GaAsO4 (F-43m) was studied in PBEsol, where its νH equals 0.399, its longitudinal sound velocity vl (polycrystalline) equals 6.967 km/s, its vt (polycrystal) equals 2.862 km/s and its θD^el equals 347.6 K.
Within PET-OMat-S (machine-learned potential), MnGe4 (Im-3m) is found to have a νH of 0.167, a longitudinal sound velocity vl (polycrystalline) of 3.997 km/s, a vt (polycrystal) of 2.528 km/s and a θD^el of 313.6 K.
Within HSE06, LuNbO4 (F-43m) is found to have a νH of 0.426, a longitudinal sound velocity vl (polycrystalline) of 5.405 km/s, a vt (polycrystal) of 1.942 km/s and a θD^el of 209.7 K.
Within PBEsol, Ta2AuZn (Cmm2) is found to have a νH of 0.378, a longitudinal sound velocity vl (polycrystalline) of 3.907 km/s, a vt (polycrystal) of 1.732 km/s and a θD^el of 228.8 K.